Computed values

Formula & System & Theory & Length of the shorter of the two newly formed Si–Ge bonds in the product [Å] & R_Si–Ge (product, longer of two bonds formed) [Å] \\
\hline
H-terminated Ge(001)-(2×1) except at the reaction site & reaction Si(SiH3)4(g) → Si(SiH3)3* + SiH3* (dissociative adsorption) at the two atoms of one dimer (bare Ge and bare Ge), 2.56 nm² supercell & r2SCAN+rVV10 & 2.39 & 2.39 \\